DFT results

Within r2SCAN+rVV10, the band of the Si-O stretch of OH bonded to Hf and Si (one mode per cell) at the reacting site before the step O-Hf(OMe)3* + H2O → O-Hf(OH)(OMe)2* + MeOH (earlier: Hf(OMe)4 monomer binds at O-H and loses OMe as MeOH) on α-cristobalite SiO2(101) with 4.9 single silanols per nm² (1.6 nm² cell) is found to have an average length of the bonds undergoing the stretching vibration of 1.665 Å and a Cartesian interatomic force constant along the bond of 20.3 eV/Å².
The band of the Hf-N stretch of NH2 bonded to Hf (mixed with the antisymmetric Al-N stretch of NH bonded to three Al; one mode per cell) at the reacting site before the step N-H* + N-Hf(NH2)3* → (N)2Hf(NH2)2* + NH3 (earlier: HfCl4 binds at N-H and loses Cl as HCl, then NH3 replaces the grafted group's Cl with NH2, releasing HCl (three times)) on AlN(10-10) slab with a single H adsorbed on every top-layer N and a single NH<sub>2</sub> on every top-layer Al (0.9 nm² cell) was studied in rev-vdW-DF2, where its average length of the bonds undergoing the stretching vibration equals 2.098 Å.
Within rev-vdW-DF2, the band of the C-H stretch of CH3 bonded to Al and Ru (the higher in wavenumber of 2 such; one mode per cell) at the reacting site after the step AlMe3 → AlMe2* + Me* on Ru(0001) with hcp-site O at one-quarter-monolayer coverage in a (2×2) arrangement (1.0 nm² cell) (remark: the product may have lower forms) is found to have an average length of the bonds undergoing the stretching vibration of 1.107 Å.
Within r2SCAN+rVV10, the band of the Al-O stretch of OH bonded to two Al (one mode per cell) at the reacting site before the step O-HfCl3* + H2O → O-HfCl2(OH)* + HCl (earlier: HfCl4 binds at O-H and loses Cl as HCl) on hydroxylated α-Al<sub>2</sub>O<sub>3</sub>(0001) surface with 15.3 bridging OH groups per nm² (1.4 nm² cell) is found to have an average length of the bonds undergoing the stretching vibration of 1.801 Å and a Cartesian interatomic force constant along the bond of 11.8 eV/Å².